{"formula": "hydroxyl-covered β-phase Ga₂O₃(010), terminal OH 5.8 nm⁻², bridging OH 5.8 nm⁻²", "case": "etch step *Ga + *OH + HF(g) + HF(g) → *Ga-F + HF(g) + H2O(g) (HF turning OH into H2O, with a second HF as the proton's relay), A_cell = 1.37 nm²", "xc": "r²SCAN+rVV10", "product Ga-F bond length (new bond) [Å]": 1.85}